{"compound": "cubic elemental silver", "space_group": "Fm3̄m, cubic", "system": "H interstitial at the 1/2⟨110⟩ edge dislocation, slip vector 1/2⟨110⟩ on (111), line sense along ⟨112⟩, one defect per 9.9 Å of dislocation length", "method": "RPBE on PBEsol geometries", "remark": "the same calculation in r2SCAN missed its lab check", "dislocation binding energy Eb (Eb > 0 means attraction) [eV]": 0.07}
{"compound": "cubic carbon", "space_group": "Fd3̄m, cubic", "system": "He on an interstitial site at the Shockley partial with a 90° angle between Burgers vector and dislocation line, Burgers vector 1/6⟨112⟩, line along ⟨110⟩, glide plane (111), core structure: glide set, with the double-period reconstruction, one defect per 10.1 Å of line", "method": "HSE06 on r2SCAN geometries", "remark": "the same calculation in r2SCAN missed its lab check in Si", "segregation energy to the dislocation with EF at VBM + 0.01 eV, sign chosen so that positive means attraction [eV]": 2.72, "segregation energy to the dislocation with EF at VBM + 4.81 eV, sign chosen so that positive means attraction [eV]": 2.72}
{"compound": "Si", "space_group": "Fd-3m", "system": "Au on Si's site at the 90° Shockley partial, Burgers vector 1/6⟨112⟩, line along ⟨110⟩, glide plane (111), core structure: glide set, with the single-period reconstruction, one defect per 15.4 Å of line", "method": "r2SCAN", "remark": "this method missed its lab check", "segregation energy to the dislocation with EF at VBM + 0.08 eV, sign chosen so that positive means attraction [eV]": 1.46, "segregation energy to the dislocation with EF at VBM + 0.59 eV, sign chosen so that positive means attraction [eV]": 1.60}
{"compound": "cubic gallium(III) arsenide", "space_group": "F4̄3m, cubic", "system": "beryllium on the gallium sublattice at the Ga core of an undissociated 60° perfect dislocation, Burgers vector 1/2⟨110⟩, line along ⟨110⟩, glide plane (111), core structure: glide set, with a 5/7 ring and a single period, one defect per 16.0 Å of line", "method": "HSE06 on r2SCAN geometries", "remark": "the same calculation in r2SCAN missed its lab check in Si; includes the potential of a charged line, which depends on the cell", "dislocation binding energy of the defect with charge -1, positive if attractive [eV]": 0.30}
{"compound": "AlN", "space_group": "P63mc", "system": "Be on Al's site at the threading edge (a-type) dislocation, Burgers vector 1/3⟨11-20⟩, line along [0001], glide plane (1-100), core structure: 4 ring, one defect per 10.0 Å of line", "method": "HSE06 on r2SCAN geometries", "remark": "the same calculation in r2SCAN missed its lab check in Si; the clean core has a lower form, which was corrected for", "dislocation binding energy of the defect with charge -1, positive if attractive [eV]": 1.78, "dislocation binding energy of the defect with charge 0, positive if attractive [eV]": 2.32}
{"compound": "hexagonal carborundum", "space_group": "P6₃mc, hexagonal", "system": "substitutional As on the Si site at the Si-core vacancy-type Frank partial, 4H polytype, b = 1/4[0001], line direction ⟨11-20⟩, fault plane (0001), lowest-energy core found, one defect every 12.3 Å along the line", "method": "r2SCAN", "remark": "this method missed its lab check in Si", "segregation energy to the dislocation with EF at VBM + 0.57 eV, sign chosen so that positive means attraction [eV]": 1.03, "segregation energy to the dislocation with EF at VBM + 1.74 eV, sign chosen so that positive means attraction [eV]": 1.79}
{"compound": "cubic indium(III) phosphide", "space_group": "F4̄3m, cubic", "system": "P vacancy at the In-core 30° Shockley partial, Burgers vector 1/6⟨112⟩, line along ⟨110⟩, glide plane (111), core structure: glide set, with its core atoms paired along the line, one defect per 16.7 Å of line", "method": "dielectric-dependent r2SCAN hybrid on r2SCAN geometries", "remark": "the same calculation in r2SCAN missed its lab check in Si; the core shifts or is rebuilt, so it depends on the defects' spacing; includes the potential of a charged line, which depends on the cell", "dislocation binding energy of the defect with charge +1, positive if attractive [eV]": 1.03}
{"compound": "cubic aluminium", "space_group": "Fm3̄m, cubic", "system": "substitutional Nb on the Al site at the 1/2⟨110⟩ edge dislocation, slip vector 1/2⟨110⟩ on (111), line sense along ⟨112⟩, one defect per 9.8 Å of dislocation length", "method": "RPBE on PBEsol geometries", "remark": "the same calculation in r2SCAN missed its lab check; only the best place tried, as it's hardly bound or is repelled", "dislocation binding energy Eb (Eb > 0 means attraction) [eV]": -0.04}